Computed values

## KTiH3 (space group Pm-3m), on the lattice of KVH3
DFT (PBE) results
remark: doubtful
density of states within about 0.4 eV of the Fermi energy: 0.686 states/eV per atom

## pyrite-type IrO2, +2% biaxial strain in the (111) plane, other dimensions held
r2SCAN+D3(BJ)-ATM+SOC results
remark: doubtful
density of states within about 0.4 eV of the Fermi energy: 0.595 states/eV per atom

## A7 Sb
optB88-vdW results
remark: doubtful
density of states within about 0.4 eV of the Fermi energy: 0.158 states/eV per atom

## K3TaBi2O9 (space group P4/mmm)
TPSS results
remark: doubtful
density of states within about 0.4 eV of the Fermi energy: 0.158 states/eV per atom

## Sn5Cu3O8 (space group P4mm), -2.25% biaxial strain in the (001) plane, other dimensions held
rev-vdW-DF2 results
density of states within about 0.4 eV of the Fermi energy: 0.248 states/eV per atom
strain-induced change in total energy: 12.57 meV/atom
direction-averaged in-plane stress σip (positive for tension): -5.321 GPa

## Pt2NiAg2Cu7 (space group Pmmm), -3.6% biaxial strain in the (001) plane
r2SCAN meta-GGA results
density of states within about 0.4 eV of the Fermi energy: 0.414 states/eV per atom

## Ru11Rh (space group Amm2), -1.2% biaxial strain in the (010) plane
DFT (PBEsol) results
density of states within about 0.4 eV of the Fermi energy: 0.795 states/eV per atom
strain-induced change in total energy: 8.730 meV/atom
direction-averaged in-plane stress σip (positive for tension): -9.039 GPa

## V12AlSn3 (space group Pmmm), +1.5% biaxial strain in the (100) plane
r2SCAN meta-GGA results
density of states within about 0.4 eV of the Fermi energy: 1.141 states/eV per atom
strain-induced change in total energy: 3.510 meV/atom
direction-averaged in-plane stress σip (positive for tension): 2.979 GPa

## LaFe4P12 (space group Im-3)
DFT (PBE) results
density of states within about 0.4 eV of the Fermi energy: 0.309 states/eV per atom

## TiVSi4 (space group P2_1/m)
r2SCAN meta-GGA results
density of states within about 0.4 eV of the Fermi energy: 0.437 states/eV per atom

## CoNi4Si10 (space group R-3m), -3% uniaxial strain along [0001], other dimensions held
DFT (PBE) results
density of states within about 0.4 eV of the Fermi energy: 0.232 states/eV per atom
strain-induced change in total energy: 10.94 meV/atom
stress along the uniaxial loading direction (positive for tension): -9.150 GPa

## HfW2Mo3C6 (space group P3m1)
r2SCAN meta-GGA results
density of states within about 0.4 eV of the Fermi energy: 0.313 states/eV per atom

## BiPd (space group Cmc21), +1.6% biaxial strain in the (100) plane
DFT (PBE) results
density of states within about 0.4 eV of the Fermi energy: 0.450 states/eV per atom

## Sn2S2SeTe (space group P3m1)
DFT (PBE) results
density of states within about 0.4 eV of the Fermi energy: 0.516 states/eV per atom

## Hf3V5N8 (space group Pmm2)
WC results
density of states within about 0.4 eV of the Fermi energy: 0.468 states/eV per atom

## HgBi2 (space group Fmmm)
DFT-LDA results
density of states within about 0.4 eV of the Fermi energy: 0.413 states/eV per atom